Calculated properties

crystal; symmetry; theory; result; experimental value
PtSc7Br12 (platinum scandium bromide); R-3, #148; r2SCAN+rVV10; "electron density-of-states effective mass 3.9 m₀; CB effective density of states at 300 K 1.9e+20 cm⁻³; spacing of the two lowest conduction bands in the spin channel of the CBM 0.00 eV; energy separation to the opposite-spin conduction band minimum 0.09 eV; hole effective mass 7.9 m₀; density-of-states mass md* for holes 3.9 m₀"; -
SnSe2; Fd-3m; r2SCAN+rVV10; conduction-band effective mass 0.34 m₀; SnSe2 (trigonal, P-3m1): electron mass = 2.9 m_e (density-of-states)
CsLiUBr6 (cesium lithium uranium bromide); P-31c, #163; r2SCAN+U; centre of gravity of the occupied Br 4p states with respect to the top of the valence band -1.75 eV; -
Sr2Ca(BO3)2; R-3m, #166; r2SCAN; "number of electrons in occupied 2p states per B atom 1.0; centre of gravity of the occupied B 2p states with respect to the top of the valence band -4.33 eV; number of electrons in occupied 2p states per O atom 5.1; centre of gravity of the occupied O 2p states with respect to the top of the valence band -2.61 eV"; -
Ba-Ag-Au compound Ba3Ag2Au4; C2/m, #12; r2SCAN; "volume-normalised absorption cross-section of a small spherical particle in water over 400–700 nm 28 μm²/μm³; volume-normalised absorption cross-section of a small spherical particle in water over 700–1350 nm 9.4 μm²/μm³"; -
RaSrPb2O6; Pmc21; r2SCAN; "⟨V_Bader⟩(Ra) 25.6 Å3; ⟨V_Bader⟩(Sr) 17.1 Å3; ⟨V_Bader⟩(Pb) 13.7 Å3; ⟨V_Bader⟩(O) 14.4 Å3"; -
CaHAsO4; P2/c, #13; r2SCAN; "distance between the nearest hydrogen and oxygen atoms 1.20 angstrom; distance between the nearest arsenic and oxygen atoms 1.67 angstrom; distance between the nearest calcium and oxygen atoms 2.36 angstrom"; -
Hf-Ti-Ru compound HfTiRu; Amm2, #38; r2SCAN; "volume-normalised absorption cross-section of a small spherical particle in water over 400–700 nm 11 μm²/μm³; volume-normalised absorption cross-section of a small spherical particle in water over 700–1350 nm 3.8 μm²/μm³"; -